Simulation summary

[HSE06 on r2SCAN geometries] Ga-Zn-O in the amorphous phase (Ga:Zn at. ratio 1:1), Ga atom (neighbours O at 1.79, 1.84, 1.87 and 1.89 Å; nearest metal Zn at 2.80 Å; 6.04 Å from the defect) at an O vacancy holding one H (charge 0; as H on metal; the missing O was bonded to 1 Ga and 3 Zn; nearest metals Zn at 1.7 Å, Zn at 2.0 Å, Ga at 2.2 Å, Zn at 2.7 Å and Zn at 3.0 Å) (remark: a learned potential made the glass; it may ionize in a larger cell; this form is never the stable one in HSE06): local s spin magnetization inside the PAW sphere = 0.004 electrons, on-site p spin magnetisation within the PAW radius = 0.002 electrons, local d spin magnetization in the PAW sphere = 0.000 electrons
[LAK on r2SCAN geometries] amorphous InGaZnO4 quenched at 3 K/ps, In atom (neighbours O at 2.08, 2.11, 2.11, 2.16, 2.23 and 2.35 Å; nearest metal In at 3.20 Å; 3.78 Å from the defect) at an O vacancy holding one H (charge 0; as H on metal; the missing O was bonded to 1 In and 2 Ga; nearest metals Ga at 1.8 Å, Ga at 2.2 Å, In at 2.4 Å, In at 3.2 Å and In at 3.7 Å) (remark: a learned potential made the glass; it may ionize in a larger cell; this form is never the stable one in HSE06): local s spin magnetization inside the PAW sphere = 0.002 electrons, on-site p spin magnetisation within the PAW radius = 0.001 electrons, local d spin magnetization in the PAW sphere = 0.000 electrons